Relaxed structures from a DFT study of a free-standing 1.18 nm thick (111) film of Mo (Im-3m); 13 atomic layers, with 5.8 Cl atoms/nm² adsorbed in an ordered layer on the top face

They can include metastable forms, forms that only their symmetry keeps from distorting, and reference structures, such as a clean host or a free molecule. Many lattices were held, and may come from another functional.

A film (1 Cl and 13 Mo atoms), relaxed in PBEsol:
14
Lattice="4.4605 0 0 2.2303 3.8629 0 0 0 25.9" pbc="T T F"
Mo 0.008 0.004 7.83
Mo 4.467 2.579 8.545
Mo 2.236 1.291 9.253
Mo 0.003 0.002 10.254
Mo 4.462 2.577 11.132
Mo 2.229 1.288 12.03
Mo 6.687 3.863 12.967
Mo 4.455 2.574 13.864
Mo 2.223 1.286 14.754
Mo 6.682 3.861 15.602
Mo 4.45 2.573 16.546
Mo 2.22 1.285 17.361
Mo 6.682 3.86 18.169
Cl 2.255 3.855 20.405

A film (1 Cl and 13 Mo atoms), relaxed in PBEsol:
14
Lattice="4.4605 0 0 2.2303 3.8629 0 0 0 25.9" pbc="T T F"
Mo 4.338 0.07 7.772
Mo 4.341 2.643 8.484
Mo 2.111 1.356 9.172
Mo 4.342 0.068 10.204
Mo 4.341 2.643 11.055
Mo 2.112 1.355 11.992
Mo 4.34 0.069 12.89
Mo 4.342 2.643 13.811
Mo 2.118 1.351 14.662
Mo 4.345 0.065 15.635
Mo 4.342 2.643 16.468
Mo 2.116 1.352 17.327
Mo 4.366 0.052 18.114
Cl 1.504 1.713 19.666

A film (1 Cl and 13 Mo atoms), relaxed in PBEsol:
14
Lattice="4.4605 0 0 2.2303 3.8629 0 0 0 25.9" pbc="T T F"
Mo 0.019 0.014 7.818
Mo 4.481 2.589 8.53
Mo 2.25 1.303 9.216
Mo 0.018 0.015 10.249
Mo 4.477 2.589 11.101
Mo 2.245 1.301 12.038
Mo 0.012 0.013 12.936
Mo 4.475 2.591 13.857
Mo 2.248 1.304 14.712
Mo 0.012 0.015 15.674
Mo 4.466 2.588 16.52
Mo 2.239 1.301 17.382
Mo 0.036 0.027 18.152
Cl 1.639 1.084 19.761

A film (1 Cl and 13 Mo atoms), relaxed in PBEsol:
14
Lattice="4.4605 0 0 2.2303 3.8629 0 0 0 25.9" pbc="T T F"
Mo 0.061 0.077 7.842
Mo 4.522 2.65 8.555
Mo 2.291 1.362 9.242
Mo 0.061 0.075 10.275
Mo 4.522 2.65 11.126
Mo 2.291 1.362 12.064
Mo 0.061 0.075 12.961
Mo 4.522 2.645 13.882
Mo 2.291 1.352 14.737
Mo 0.061 0.068 15.7
Mo 4.522 2.649 16.546
Mo 2.291 1.357 17.408
Mo 0.061 0.038 18.178
Cl 2.291 1.984 19.789

A film (1 Cl and 13 Mo atoms), relaxed in r2SCAN:
14
Lattice="4.4605 0 0 2.2303 3.8629 0 0 0 25.9" pbc="T T F"
Mo 0.061 0.073 7.748
Mo 4.522 2.649 8.475
Mo 2.291 1.361 9.184
Mo 0.061 0.074 10.209
Mo 4.522 2.648 11.085
Mo 2.291 1.362 12.045
Mo 0.061 0.075 12.95
Mo 4.522 2.649 13.887
Mo 2.291 1.357 14.759
Mo 0.061 0.075 15.744
Mo 4.522 2.658 16.592
Mo 2.291 1.368 17.474
Mo 0.061 0.047 18.254
Cl 2.291 1.949 19.902

A film (1 Cl and 13 Mo atoms), relaxed in PBEsol:
14
Lattice="4.4605 0 0 2.2303 3.8629 0 0 0 25.9" pbc="T T F"
Mo 0.082 0.048 7.766
Mo 4.541 2.622 8.478
Mo 2.31 1.334 9.165
Mo 0.079 0.046 10.198
Mo 4.54 2.621 11.049
Mo 2.308 1.333 11.986
Mo 0.08 0.046 12.884
Mo 4.538 2.62 13.805
Mo 2.301 1.329 14.656
Mo 0.074 0.043 15.628
Mo 4.537 2.62 16.462
Mo 2.302 1.329 17.321
Mo 0.052 0.03 18.107
Cl 2.915 1.683 19.66

A film (1 Cl and 13 Mo atoms), relaxed in r2SCAN:
14
Lattice="4.4605 0 0 2.2303 3.8629 0 0 0 25.9" pbc="T T F"
Mo 0.079 0.046 7.67
Mo 4.54 2.621 8.397
Mo 2.31 1.334 9.105
Mo 0.08 0.046 10.131
Mo 4.542 2.622 11.005
Mo 2.313 1.335 11.966
Mo 0.086 0.05 12.871
Mo 4.547 2.625 13.808
Mo 2.312 1.335 14.676
Mo 0.087 0.05 15.67
Mo 4.551 2.627 16.509
Mo 2.32 1.34 17.386
Mo 0.064 0.037 18.181
Cl 2.829 1.633 19.79
